First-principles data

We ran HSE06 hybrid DFT on the P 2p3/2 core level of LaPSe4 (P21/m) and found that its binding energy with respect to the top of the valence band is 130.68 eV.
We ran r2SCAN meta-GGA on the nitrogen 1s core state in La3Si6N11 (P4bm, tetragonal) (reference: TiN, in space group 225) and found that its binding energy with respect to the top of the valence band is 395.52 eV, its core-level ΔE_b is -1.65 eV, its core-level shift excluding final-state screening is -2.93 eV and its core-hole screening contribution to the binding energy shift is 1.28 eV.
When the Cd 3d5/2 core level of HgCdO2 (C2/m) is calculated with HSE06 hybrid DFT, the binding energy with respect to the top of the valence band is 400.02 eV.
We ran HSE06 hybrid DFT on the germanium 3d5/2 core state in BeZnGe2As4 (I-4, tetragonal) and found that its binding energy with respect to the top of the valence band is 29.36 eV.